NpSnBr6 in C2/m by HSE06 => calculated E_g 1.86 eV
Ba2ZnSe2F2 in P-4m2 by HSE06 => calculated E_g 2.81 eV
LuWO4Cl in C2/m by HSE06 => calculated E_g 4.52 eV
BiCuPdSe3 in P212121 by HSE06 => calculated E_g 1.00 eV
BiInTe2 in R3m by HSE06 => calculated E_g 0.15 eV
SrPtZn2 in Pnma by r2SCAN => calculated E_g 0.00 eV
Gd2ReO5 in I4/m by HSE06 => calculated E_g 2.06 eV
N3S3F3 in R-3 by r2SCAN+rVV10 => calculated E_g 4.35 eV
Rb2MgZr2Se6 in C2/m by r2SCAN+rVV10 => calculated E_g 1.46 eV
RbReCl4 in Cmcm by HSE06 => calculated E_g 1.64 eV
Rb4AuBr3 in Cmmm by r2SCAN+rVV10 => calculated E_g 3.67 eV
WFe4Zn in F-43m by HSE06 => calculated E_g 0.00 eV
CaWO4 in Cmc21 by HSE06 => calculated E_g 3.67 eV
NaLiU2S5 in I4/m by HSE06 => calculated E_g 1.84 eV
RbAgPo in P63/mmc by HSE06 => calculated E_g 0.46 eV
Cs2S2O6 in P63mc by GW (G0W0 from r2SCAN) => calculated E_g 8.69 eV
CsRbInCl3 in C2/m by HSE06 => calculated E_g 2.06 eV
Rb2Ag2ZrSe2S2 in C2 by HSE06 => calculated E_g 2.76 eV
C7H9NO2S in P1 by HSE06 => calculated E_g 5.10 eV
CsTlGeS3 in P-1 by HSE06 => calculated E_g 2.65 eV
Li2GaAlSe4 in I-4 by HSE06 => calculated E_g 3.59 eV
CaPtInSn in Cmc21 by r2SCAN => calculated E_g 0.00 eV
Cs2AgF6 in I4/mmm by HSE06 => calculated E_g 1.98 eV
Li5MnI8 in Cmmm by r2SCAN+U+rVV10 => calculated E_g 0.00 eV